First-principles data

ScZrY2P2 (Immm, no. 71), -0.8% (001) biaxial strain; DFT (r2SCAN); density of states within about 0.2 eV of the Fermi energy 1.033 states/eV per atom; ΔE vs. the undeformed cell 1.492 meV atom⁻¹; average of the two in-plane principal stresses (tension taken as positive) -1.476 GPa
Heusler AlRu2Nb, uniaxial strain ∥ [001]: -1.6%; DFT (LDA); density of states within about 0.2 eV of the Fermi energy 0.089 states/eV per atom; ΔE vs. the undeformed cell 3.985 meV atom⁻¹; applied uniaxial stress (σ > 0 for tension) -5.785 GPa
TiGaSi (Cmcm), at 12 GPa; hybrid DFT (HSE06); density of states within about 0.2 eV of the Fermi energy 0.310 states/eV per atom
Ti3S4Te2 (P3m1); r²SCAN+D3(BJ); density of states within about 0.2 eV of the Fermi energy 0.355 states/eV per atom
CuNb2Sb3 (P-4m2), +1.5% uniaxial strain along [001]; TM; density of states within about 0.2 eV of the Fermi energy 0.628 states/eV per atom; ΔE vs. the undeformed cell 2.361 meV atom⁻¹; applied uniaxial stress (σ > 0 for tension) 2.868 GPa
GePbCSn (P-4m2, no. 115); BEEF-vdW; density of states within about 0.2 eV of the Fermi energy 0.276 states/eV per atom
Ru2WNbTa2 (Cmmm, no. 65), uniaxial strain ∥ [001]: -1.5%; r²SCAN+SOC; density of states within about 0.2 eV of the Fermi energy 0.636 states/eV per atom
Ba2Sb (I4/mmm, no. 139), uniaxial strain ∥ [110]: -1%; LAK (remark: doubtful); density of states within about 0.2 eV of the Fermi energy 0.415 states/eV per atom
Zn6CuMn (P4/mmm, no. 123), (001) biaxial strain, ε_∥ = +2%, ε_⊥ = 0; DFT (r2SCAN); density of states within about 0.2 eV of the Fermi energy 0.264 states/eV per atom; spin polarization near E_F -24.70 %; maximum local spin moment 3.775 μ_B; ΔE vs. the undeformed cell 7.163 meV atom⁻¹; average of the two in-plane principal stresses (tension taken as positive) 3.954 GPa
La2CaSiN (P4/mmm, no. 123); DFT (PBEsol); density of states within about 0.2 eV of the Fermi energy 0.449 states/eV per atom; G_VRH 48.03 GPa; polycrystalline Young's modulus (Hill) 119.0 GPa; elastic stiffness c11 167.0 GPa; elastic stiffness c12 35.52 GPa; elastic stiffness c13 35.84 GPa
Pd3Au4 (I4/mmm, no. 139), with the lattice vectors of Au4Cu3; DFT (r2SCAN); density of states within about 0.2 eV of the Fermi energy 0.576 states/eV per atom
Al4CuPtRh2 (C222, no. 21); r²SCAN+SOC; density of states within about 0.2 eV of the Fermi energy 0.297 states/eV per atom